When a Sb vacancy in NdBa2SbO6 [R-3] is calculated with HSE (remark: further charges may be stable; 4f levels left out), the (3+/+) charge transition level above the VBM is 1.73 eV, the (3+/+) charge transition level below the CBM is 3.99 eV, the (+/−) charge transition level above the VBM is 2.03 eV, the (+/−) charge transition level below the CBM is 3.69 eV, the (−/5−) charge transition level above the VBM is 2.51 eV and the (−/5−) charge transition level below the CBM is 3.22 eV.
When a vanadium self-interstitial in Ba3V2O18P4 [P-1] is calculated with r2SCAN with HSE06 band edges (remark: further charges may be stable), the (2+/+) charge transition level above the VBM is 2.29 eV and the (2+/+) charge transition level below the CBM is 0.93 eV.
When Se-site As in skutterudite Rh2Ge3Se3 (site 18f at 0.02 0.19 0.33) is calculated with HSE, the (0/−) charge transition level above the VBM is 0.00 eV and the (0/−) charge transition level below the CBM is 0.97 eV.
When In-site Mg in In2Si2O7 [C2/m] is calculated with HSE (remark: further charges may be stable), the (0/−) charge transition level above the VBM is 0.90 eV and the (0/−) charge transition level below the CBM is 3.82 eV.
When a Ge vacancy in CaGe4O9 [C2] (site 4c at 0.22 0.29 0.32) is calculated with HSE (remark: further charges may be stable), the (0/−) charge transition level above the VBM is 2.91 eV, the (0/−) charge transition level below the CBM is 2.25 eV, the (−/2−) charge transition level above the VBM is 3.04 eV, the (−/2−) charge transition level below the CBM is 2.13 eV, the (2−/4−) charge transition level above the VBM is 3.23 eV and the (2−/4−) charge transition level below the CBM is 1.93 eV.
We ran HSE on Pr-site Mg in InPrO3 [Pnma] (remark: 4f levels left out) and found that its (+/−) charge transition level above the VBM is 0.67 eV and its (+/−) charge transition level below the CBM is 3.53 eV.
When Bi vacancy in Bi4GeSe7 [P-3m1] (site 2d at 1/3 2/3 0.15) is calculated with HSE (remark: By its imaginary polar vibration the perfect crystal would distort at 0 K, and these numbers are for the undistorted form), the (+/3−) charge transition level above the VBM is 0.30 eV and the (+/3−) charge transition level below the CBM is 0.56 eV.
When Na at an interstitial site in tungstenite (WS2) [P63/mmc] is calculated with r2SCAN+rVV10 with HSE06 band edges, the (+/0) charge transition level above the VBM is 1.50 eV and the (+/0) charge transition level below the CBM is 0.08 eV.
When a pair made of Hf-site Y and O-site N in m-HfO2 is calculated with PBE0 (remark: the host may rearrange around N_O–Y_Hf(+5); N_O–Y_Hf(+5) may not be converged), the (5+/4+) charge transition level above the VBM is 0.80 eV.
We ran PBE0 on a pair made of a Mg vacancy and a Mg vacancy in MgO (remark: v_Mg–v_Mg(0) can rearrange into a lower defect; the host may rearrange around v_Mg–v_Mg(0)) and found that its (0/2−) charge transition level above the VBM is 1.44 eV.
When K-site Ba in K3ErSi3O10H2 [Pnma] (site 4c at 0.13 0.25 0.08) is calculated with r2SCAN with HSE06 band edges (remark: 4f levels left out), the (+/0) charge transition level above the VBM is 6.44 eV and the (+/0) charge transition level below the CBM is 0.09 eV.
When Ge-site Sb in beta-GeSe2 [P21/c] (site 4e at 0.16 0.5 0.3) is calculated with r2SCAN+rVV10 with HSE06 band edges, the (+/0) charge transition level above the VBM is 1.02 eV, the (+/0) charge transition level below the CBM is 1.42 eV, the (0/−) charge transition level above the VBM is 1.52 eV and the (0/−) charge transition level below the CBM is 0.92 eV.